formula & symmetry & case & theory & result \\
\hline
Co₃Cu₃Ni (010) surface & No. 44 & film 7.0 angstroms in thickness & r2SCAN & density of states within about 0.2 eV of the Fermi energy 0.681 states/eV per atom; spin polarization near the Fermi level -56.11 %; maximum local spin moment 2.100 μB \\
Cu₈Ni₄Sr & No. 12 & - & PBEsol & a 9.591 Å; b-axis lattice constant 8.349 Å; c lattice constant 4.730 Å \\